compound  symmetry  method  result
Mg5 Sc2 Zn1  Amm2  r²SCAN  electrons per atom (filled shells, Sc 3d) 2.3; band centre from the Fermi level (filled shells, Sc 3d) -1.02 eV; electrons per atom (filled shells, Zn 3d) 10; band centre from the Fermi level (filled shells, Zn 3d) -7.03 eV
Sc4 Se6 Y1  Cmcm  r²SCAN  electrons per atom (filled shells, Y 4d) 1.8; electrons per atom (filled shells, Sc 3d) 1.9; band centre from the Fermi level (filled shells, Sc 3d) -3.41 eV; electrons per atom (filled shells, Se 4p) 4.7; band centre from the Fermi level (filled shells, Se 4p) -4.61 eV
Fe2 Mg1 Mn2 O16 P4  P1  r2SCAN+U  electrons per atom (filled shells, Mn 3d) 5.0; band centre from the valence band top (filled shells, Mn 3d) -3.45 eV; electrons per atom (filled shells, Fe 3d) 5.9; band centre from the valence band top (filled shells, Fe 3d) -5.28 eV; electrons per atom (filled shells, P 3p) 1.0; band centre from the valence band top (filled shells, P 3p) -6.78 eV
Mn2 O8 Pb1 Sn1  Cmmm  r2SCAN+U  electrons per atom (filled shells, Sn 5s) 0.6; band centre from the valence band top (filled shells, Sn 5s) -6.89 eV; electrons per atom (filled shells, Sn 5p) 0.8; band centre from the valence band top (filled shells, Sn 5p) -4.32 eV; electrons per atom (filled shells, O 2p) 4.9; band centre from the valence band top (filled shells, O 2p) -2.74 eV